Calculated properties

We ran r²SCAN+rVV10 on a 3-atom Fe cluster on 4H-SiC(0001), with one H on each top Si atom (lowest form found, including any reaction with the surface) (remark: this method missed its lab check; it reacts with the surface, and a lower structure may well be missing) and found that its energy gain per atom on clustering of isolated adatoms (positive if clustering is favorable) is 0.79 eV, its energy per atom relative to the bulk metal is 2.26 eV and its binding energy per atom relative to free atoms (positive = bound) is 2.62 eV.
We ran harmonic transition-state theory on r²SCAN+rVV10//rev-vdW-DF2 on the elementary step Co(CO)3(NO)* → Co(CO)2(NO)* + CO* on CoAl(110) (Al/Co termination) precovered with 2.2 CH3CH(CH2)CH3 per nm² (0.91 nm² cell) (remark: the same calculation in rev-vdW-DF2 missed its lab check on clean surfaces' barriers; any barrier to entering the layer is left out; the saddle is mainly another motion than the bond's breaking; the slab's lower magnetic state isn't used; may be too fast, as any rise to the separated fragments isn't counted) and found that its base-10 logarithm of the reaction probability per incident gas molecule at 300 °C, if not blocked by the layer is 0.0.
We ran r²SCAN on HSE06 geometries on the aluminum–boron complex (Al_B–B_N) in hexagonal BN (at the measured lattice, charge +1, spin 1/2, about Cs symmetry, nucleus: N with 3 B at 1.51 Å and 1 Al at 1.99 Å, 3.87 Å from the atom with the most spin) and found that its C_Q(¹⁴N) is 0.37 MHz and its spin-up minus spin-down electron count in the atom's Voronoi cell is 0.011 electrons.
When one He atom in SnO2 with an amorphous structure is calculated with r²SCAN+rVV10 (remark: not checked against measurements; a learned potential made the glass), the E_sol (most stable site, vs. free gas, < 0 if bound, median of 5 cells) is 0.27 eV and the zero-point-corrected solution energy at the lowest-energy site (gas-phase reference, negative when bound, median over 5 cells) is 0.33 eV.
We ran DD-PBE0 on HSE06 geometries on F on O's site next to interstitial H in MgO (Fm-3m) (charge +1, spin 1/2, about C3v symmetry, nucleus: Mg with 1 H at 1.90 Å and 5 O at 1.99 to 2.16 Å, 1.9 Å from the atom with the most spin, mean of 3 alike) (remark: this charge is never the stable one; the isotropic part lacks core polarization) and found that its ²⁵Mg isotropic hyperfine coupling constant is 0.37 MHz and its axial component b of the ²⁵Mg hyperfine tensor (A_∥ = A_iso + 2b) is -0.92 MHz.
We ran hybrid DFT (HSE06) on extra F atom at an interstitial site near the amorphous Al2O3/amorphous InGaZn4O7 interface (7.0 Å into the amorphous InGaZn4O7 from interface 1, bonded to 1 In + 1 Zn at charge +1, bonded to 1 In + 1 Zn at charge -1) (remark: one site in one model; involves a charge at which the stack's own anions bond to each other; this method missed its lab check) and found that its Hubbard U of the defect level, U_eff, with q = 0 as the middle charge state is -0.77 eV.
We ran ωB97X-D3(BJ) on gaseous Pt(CH3)3Br and found that its μ is 4.52 D.
We ran r²SCAN on HSE06 geometries on a copper-for-yttrium substitution in cubic Y2O3 (Ia-3) (charge +2, spin 1, on the Y site with 6 O at a mean 2.28 Å, about C1 symmetry, nucleus: Y with 6 O at 2.18 to 2.36 Å, 2.27 Å from the atom with the most spin) (remark: hardly checked against measurements for such a metal; a lower, rearranged state exists; the isotropic part lacks core polarization) and found that its isotropic hyperfine constant a of yttrium-89 is 5.85 MHz and its ⁸⁹Y dipolar hyperfine coupling constant T (A∥ = A_iso + 2T) is -1.18 MHz.
We ran r²SCAN ΔSCF on HSE06 geometries on a C atom (bonded to 1 C at 1.51 Å and 3 Si at 1.94 to 1.98 Å; 1.6 Å from the defect's centre; 6.3 Å into the 4H-SiC from the interface at the Si face (0001) of 4H-SiC) at a Si vacancy (charge +2; 5.8 Å into the 4H-SiC from the interface at the Si face (0001) of 4H-SiC) in a stack of 4H-SiC with SiO2 films on its polar faces (remark: atoms' shifts narrowly missed their lab check; one small model of the interface; atoms move off their sites) and found that its E_B(C 1s, with defect) − E_B(C 1s, same atom without defect) is 1.82 eV.
We ran hybrid DFT (HSE06) on the carbon–lithium complex (C_N–Li_Al) in AlN (charge -2, spin 1/2, about C3v symmetry, nucleus: N with 4 Al at 1.87 to 1.94 Å, 2.95 Å from the atom with the most spin, mean of 3 alike) and found that its spin-up minus spin-down p occupation in the atom's PAW sphere is 0.023 electrons.
We ran optB88-vdW//rev-vdW-DF2 on COH(a) → OH(a) + C(a) on the rhodium (100) surface (remark: the same calculation in rev-vdW-DF2 missed its lab check) and found that its E_TS − E_IS, with the adsorbed reactant as initial state is 1.14 eV.
When an O atom (bonded to 1 In and 3 Zn; 2.91 Å from the defect) at an O vacancy with one H 3.4 Å away (charge -1; as H on metal; the missing O was bonded to 3 In and 1 Zn; the metals nearest to the vacant site are In at 1.7 Å, Zn at 2.0 Å, Zn at 2.2 Å, Zn at 2.7 Å and Zn at 3.0 Å) in a-In-Zn-O (cation ratio In:Zn = 1:3) is calculated with DFT (r2SCAN) (remark: such values missed their lab check; a learned potential made the glass; it may ionize in a larger cell; metals trap two of the electrons, and in HSE06 such forms are almost never as stable as charge +1; the sign means little, as η is near 1), the oxygen-17 quadrupolar coupling C_Q is -2.39 MHz and the electric field gradient asymmetry parameter is 0.99.
When SrO:Ba (rock salt, 1 Ba_Sr in 16 f.u.) (stress-free) is calculated with DFT-LDA (remark: not checked against measurements), the energy of mixing from 0.937 NaCl-type SrO + 0.063 NaCl-type BaO is 14.8 meV per formula unit.
We ran DFT (r2SCAN) on an O atom (bonded to 2 Ga and 1 Zn; to 3 Ga and 1 Zn without the defect; 2.20 Å from the defect) at an O vacancy (charge 0; the missing O was bonded to 3 Ga; nearest metals Ga at 1.3 Å, Ga at 1.8 Å, Ga at 2.9 Å, Zn at 3.4 Å and Ga at 3.5 Å) in a-Ga-Zn-O (cation ratio Ga:Zn = 2:1) (remark: such values missed their lab check; a learned potential made the glass; includes a lasting rearrangement of the glass) and found that its oxygen-17 quadrupolar coupling C_Q is 5.24 MHz and its electric field gradient asymmetry parameter is 0.21.
We ran RPBE on r²SCAN geometries on a gallium-for-nitrogen substitution in TaN (P-6m2) (rich limits set by the pure elements or spontaneous vacancies, ignoring other compounds) (remark: not checked against measurements; may not be converged with the cell's size) and found that its defect formation energy of dissolved Ga, Ta-rich chemical potentials, bulk Ga reference is 5.75 eV and its defect formation energy of dissolved Ga, N-rich chemical potentials, bulk Ga reference is 7.64 eV.
We ran r²SCAN+rVV10 on the band of the C-C stretch of CH3 bonded to C (mixed with the Si-N stretch of NH bonded to Hf and Si; N-C stretch of CH2 bonded to C and N; the lower in wavenumber of 2 such; one mode per cell) at the reacting site before the step N-Hf(NH2)(NEtMe)2* + NH3 → N-Hf(NH2)2(NEtMe)* + HNEtMe (earlier: Hf(NEtMe)4 binds at N-H and loses NEtMe as HNEtMe, then NH3 replaces the grafted group's NEtMe with NH2, releasing HNEtMe) on β-Si3N4(0001) with 6.0 NH2 and 6.0 NH per nm² (1.5 nm² cell) and found that its average bond length for the stretching mode is 1.530 Å, its interatomic force constant along the bond axis, from the Cartesian Hessian is 16.8 eV/Å² and its weight of the assigned motion in the band is 26 %.
When an O atom (bonded to 1 In and 3 Ga; 3.15 Å from the defect) at an O vacancy with one H 3.6 Å away (charge -1; as H on metal; the missing O was bonded to 1 In and 2 Ga; the metals nearest to the vacant site are In at 1.5 Å, Ga at 1.7 Å, In at 2.5 Å, Ga at 3.0 Å and Ga at 3.3 Å) in amorphous In-Ga oxide (In:Ga = 1:2) is calculated with DFT (r2SCAN) (remark: not checked against measurements; a learned potential made the glass; metals trap two of the electrons, and in HSE06 such forms are almost never as stable as charge +1; without the cell's charged background, about 0.2 eV higher per unit of positive charge; with the core hole its sign may differ), the O 1s binding energy shift in the initial-state approximation, relative to the O mean in the pristine film is -0.30 eV and the initial-state chemical shift of the O 1s XPS binding energy from the same atom's defect-free value is -0.43 eV.
When V_Si near the SiO2/Si0.75Ge0.25(110) interface (Si0.75Ge0.25 pseudomorphic to Si) (2.6 Å into the Si0.75Ge0.25 from interface 2, at a site bonded to 2 Ge + 2 Si) is calculated with hybrid DFT (HSE06) (remark: one site in one model; shallow levels aren't counted; includes a wider rearrangement of the stack), the most stable defect charge state with the Fermi energy at the valence-band maximum of Si0.75Ge0.25 is 0.00 e and the q(E_F = E_CBM), Si0.75Ge0.25 is -2 e.
When an O atom (neighbours Ga at 1.85 Å (which has 4 O), In at 2.14 Å (5 O), In at 2.32 Å (6 O), In at 2.33 Å (6 O)) in amorphous In-Ga oxide (In:Ga = 2:1) (defect-free, quenched sample 6) is calculated with HSE06 ΔSCF on r²SCAN geometries (remark: not checked against measurements; a learned potential made the glass), the O 1s core-level binding energy shift relative to the O average in the defect-free film is 0.18 eV.
When the dissociation of adsorbed (CH3)2NNH2 into adsorbed CH3N(CH2)NH2 and H on Cl-precovered Ir(111) (7.8 Cl atoms per nm²) (1.03 nm² cell) is calculated with optB88-vdW//rev-vdW-DF2 (remark: the same calculation in rev-vdW-DF2 missed its lab check on clean surfaces' barriers; the search may have missed a lower arrangement of the layer), the E_TS − E_IS, with the adsorbed reactant as initial state is 0.96 eV and the transition-state energy relative to that on the clean surface, both referenced to the gas phase is 0.57 eV.
We ran HSE06 at r²SCAN's lattice on the boron–vacancy complex (B_Ga–V_Ga) in GaN (charge -1, C1 symmetry, local vibrational mode: the 2nd highest of 6 found about its light atoms) (remark: may lie within the host's longitudinal optical band) and found that its harmonic wavenumber ν̃ is 776 1/cm.
We ran PBE0-D3(BJ)//ωB97X-D3(BJ) on the product adduct in the gas-phase ligand-exchange reaction of MoOCl3 with Al(C2H5)3 to give MoO(C2H5)Cl2 and Al(C2H5)2Cl (doublet) (remark: not checked against measurements) and found that its enthalpy relative to the separated reactants at 298 K is -198.3 kJ mol⁻¹.
When an O vacancy near the interface of amorphous HfO2 on monolayer WSe2 (6.3 Å into the amorphous HfO2 from interface 1, at a site bonded to 3 Hf) is calculated with TASK (remark: one site in one model; shallow levels aren't counted; a nearby site is lower; a lower state of another sort isn't counted; includes a wider rearrangement of the stack; a lower structure may be missing), the lowest-energy charge state throughout the monolayer WSe2 gap is 2 e.
We ran DFT (r2SCAN) on an O vacancy with added NH near the a-Al2O3/a-InGaZnO4 interface (6.4 Å into the amorphous InGaZnO4 from interface 1) (remark: one site in one model; shallow levels aren't counted; the passivant doesn't stay bonded at the defect; the defect moves or rebonds away from this site; includes a wider rearrangement of the stack; a more oxidized form may be more stable; its depth differs with its charge) and found that its equilibrium trap charge state with E_F at E_v of a-InGaZnO4 is 6 e.
We ran hybrid DFT (HSE06) on the silver–vacancy complex (Ag_Zn–V_O) in ZnO (charge +2, spin 1/2, about Cs symmetry, nucleus: Zn with 4 O at 1.96 to 1.98 Å, 3.52 Å from the atom with the most spin) and found that its C_Q(⁶⁷Zn) is 3.44 MHz, its asymmetry parameter η is 0.14, its spin-up minus spin-down electron count in the atom's Voronoi cell is 0.005 electrons, its s-orbital spin population in the atom's PAW sphere is -0.001 electrons, its spin-up minus spin-down p occupation in the atom's PAW sphere is 0.001 electrons and its d contribution to the site's PAW-sphere spin magnetisation is 0.006 electrons.
When an ordered monolayer of the phosphonic acid C6H7O3P (R-PO(OH)2 → RPO3H* + ½ H2, R = phenyl) on unmodified nickel (111) is calculated with optB88-vdW on rev-vdW-DF2 geometries (remark: this kind of calculation missed its lab check), the most stable coverage by energy per molecule (among 3.21, 3.85 and 4.81) is 3.85 molecules/nm².
When the overall reaction WF6(g) + (3/2) (CH3)3CNH2(g) → W(s) + (9/8) CH3C(CH2)CH3(g) + (3/2) HCN(g) + 6 HF(g) is calculated with CCSD(T) with measured sublimation enthalpies, the reaction enthalpy ΔH at T = 298 K is 5.52 eV.
When the recoil ejection of HfF from the surface of fluorinated monoclinic HfO2(-111), with 18.3 F per nm² (kick along the outward normal to the group HfF as a whole, which has 4 Hf-O and 4 Hf-F bonds to the surface and whose Hf lies 2.02 Å below the highest atom, 1.31 nm² cell at 0 K, one trajectory after a recoil of 12.42 eV, the departing fragment being the kicked atoms with any ligands that hung on them, less any that have broken away) is calculated with r²SCAN molecular dynamics (remark: may be off, as the trajectory didn't conserve energy well), the magnetization inside the outgoing fragment's atomic spheres at 15.71 fs is 0.00 μB, the magnetization inside the outgoing fragment's atomic spheres at 32.27 fs is 0.00 μB, the magnetization inside the outgoing fragment's atomic spheres at 47.99 fs is 0.00 μB, the magnetization inside the outgoing fragment's atomic spheres at 67.23 fs is 0.00 μB, the magnetization inside the outgoing fragment's atomic spheres at 85.19 fs is 0.00 μB and the magnetization inside the outgoing fragment's atomic spheres at 109.19 fs is 0.00 μB.
When the reaction SiCl2CH3* → SiClCH3* + Cl* on Si-terminated Mo5Si3(110) is calculated with r²SCAN+rVV10//rev-vdW-DF2 (remark: not checked against measurements), the reaction energy at infinite separation of the adsorbed species is -0.79 eV.
We ran rev-vdW-DF2 on the reaction MoH2Cp2* → MoH2(Cp)* + (Cp)* on Mo/N-terminated β-Mo2N(001) (remark: this method missed its lab check; an adsorbate's ring lies on the surface, and has nearly left its metal; it probably has a faster way to split) and found that its E_TS − E_IS, with the adsorbed reactant as initial state is 0.12 eV.
We ran ωB97M-V//r²SCAN+rVV10 on the reaction Hf* + 4 F* + 2 Hdmae(g) → Hf vacancy + HfF2(dmae)2(g) + 2 HF(g) (dmae = 2-dimethylaminoethoxide) at a top Hf atom (originally bonded to 6 F) on HfF4 (100) (1.52 nm² cell) (remark: r2SCAN+rVV10 missed its lab check on which materials etch) and found that its net reaction energy per atom removed is 3.21 eV.
We ran rev-vdW-DF2 on the band of the antisymmetric Ge-Si stretch of Si bonded to two Cl and two Ge (mixed with the skeletal bend at Si bonded to two Cl and two Ge; one mode per cell) at the reacting site after the step SiCl2(g) → SiCl2* (at neighbouring atoms of two dimers in one row (bare Ge and bare Ge)) on clean (2 × 1) Si(001) surface (2.4 nm² cell) (remark: the product may have lower forms) and found that its band position (harmonic approximation) is 311 1/cm.